DFT results

## rhombohedral perovskite lanthanum aluminate, complex of a H interstitial defect and a H interstitial defect (Hᵢ–Hᵢ), charge +2, Ci symmetry, local vibrational mode: the highest of 5, shared by the defect's H and H
r²SCAN results
fraction of the mode's kinetic energy on the other of the two defect H atoms: 0.51
kinetic energy distribution (KED) fraction for one of the two H atoms in the defect: 0.44
proportion of the vibrational mode's kinetic energy carried by an O neighbour 0.98 Å away from the H of the defect (greater share of 2 such neighbours): 0.03
proportion of the vibrational mode's kinetic energy carried by an O neighbour 0.98 Å away from the H of the defect (lesser share of 2 such neighbours): 0.03
polar angle θ of the displacement relative to c (other H of the two in the defect): 52 °

## alpha-calcium fluoride, complex of a H interstitial defect and Y incorporated on the Ca sublattice (Hᵢ–Y(Ca)), charge 0, C4v symmetry, local vibrational mode: the 3rd highest of 3, mostly of atoms other than the defect's H
r²SCAN results
remark: may lie within the host's longitudinal optical band
normalized kinetic energy distribution (KED) weight in the mode for a neighboring F atom 2.35 Å away from the defect's H: 0.18
highest single-atom kinetic energy fraction of the mode among 3 F neighbors at 2.36 Å from the defect H atom: 0.13
kinetic energy distribution (KED) fraction for the 2nd most contributing of 3 F atoms located 2.36 Å from the defect H: 0.09
fraction of the mode's kinetic energy on an F atom 2.36 Å from the defect's H (3rd largest fraction among 3 such atoms): 0.09
normalized kinetic energy distribution (KED) weight in the mode for a neighboring F atom 2.61 Å away from the defect's H: 0.05
proportion of the vibrational mode's kinetic energy carried by an F neighbour 2.62 Å away from the H of the defect (greater share of 2 such neighbours): 0.03

## GaN (gallium nitride), complex of a Ga vacancy and Si incorporated on the Ga sublattice (V(Ga)–Si(Ga)), charge 0, C1 symmetry, local vibrational mode: the 5th highest of 7, in a phonon gap
r²SCAN results
remark: the ground state's spin is unsure
normalized kinetic energy distribution (KED) weight in the mode for a neighboring N atom 1.70 Å away from the defect's Si: 0.36
fraction of the mode's kinetic energy localized on the defect's Si atom: 0.22
highest single-atom kinetic energy fraction of the mode among 3 N neighbors at 1.80 Å from the defect Si atom: 0.10
kinetic energy distribution (KED) fraction for the 2nd most contributing of 3 N atoms located 1.80 Å from the defect Si: 0.07
squared amplitude of the normalized mass-weighted eigenvector on a nearby Ga atom (larger value of 2 such atoms): 0.07
mode kinetic energy fraction on the smaller contributor of 2 nearby Ga atoms: 0.06

## 4H-SiC in P63mc, P on Si's site next to vanadium (V, which isn't a vacancy) on Si's site, 4H polytype, charge 0, C1 symmetry, local vibrational mode: the only one, mostly of atoms other than the defect's P, in a phonon gap
r²SCAN results
squared amplitude of the normalized mass-weighted eigenvector on a C atom 1.76 Å from the defect P: 0.66
squared amplitude of the normalized mass-weighted eigenvector on a C atom 1.82 Å from the defect P: 0.04
fractional contribution to the mode kinetic energy from a V atom in the neighbourhood of the defect: 0.04
squared amplitude of the normalized mass-weighted eigenvector on a C atom 1.83 Å from the defect P: 0.03

## alpha-alumina, complex of Ge incorporated on the Al sublattice and C incorporated on the O sublattice (Ge(Al)–C(O)), charge 0, C1 symmetry, local vibrational mode: the only one
r²SCAN results
fraction of the mode's kinetic energy localized on the defect's C atom: 0.85
normalized kinetic energy distribution (KED) weight in the mode for a neighboring Al atom 1.91 Å away from the defect's C: 0.04
squared amplitude of the normalized mass-weighted eigenvector on a Ge atom 1.83 Å from the defect C: 0.04
inclination to the c axis of the motion of the carbon atom in the defect: 55 °

## rutile GeO2 in P42/mnm, Al on Ge's site next to interstitial H, charge 0, C1 symmetry, local vibrational mode: the 3rd highest of 4, a bend or wag of H across its bond to O
r²SCAN results
remark: may lie within the host's longitudinal optical band
fraction of the mode's kinetic energy localized on the defect's H atom: 0.75
normalized kinetic energy distribution (KED) weight in the mode for a neighboring O atom 0.98 Å away from the defect's H: 0.09
inclination to the c axis of the motion of the hydrogen atom in the defect: 6 °

## hexagonal lanthanum oxide in P3̄m1, complex of interstitial O and Y incorporated on the La sublattice (Oᵢ–Y(La)), charge -2, at a 4-fold site of O, C1 symmetry, local vibrational mode: the only one, mostly of atoms other than the defect's O
r²SCAN results
remark: the structure may be metastable in r2SCAN
fraction of the mode's kinetic energy on one O atom 2.72 Å from the defect O atom: 0.47
squared amplitude of the normalized mass-weighted eigenvector on a nearby O atom (larger value of 2 such atoms): 0.16
mode kinetic energy fraction on the smaller contributor of 2 nearby O atoms: 0.05
fraction of the mode's kinetic energy localized on the defect's O atom: 0.04

## bixbyite indium oxide, complex of interstitial O and interstitial O (Oᵢ–Oᵢ), charge -2, C1 symmetry, local vibrational mode: the highest of 5, mainly a stretch of O-O
r²SCAN results
fraction of the mode's kinetic energy localized on the defect's O atom nearest to O: 0.50
fraction of the mode's kinetic energy on one O atom 1.50 Å from the defect O atom: 0.50
angle of the motion from a ⟨110⟩ direction (for the defect's O nearest to O): 17 degrees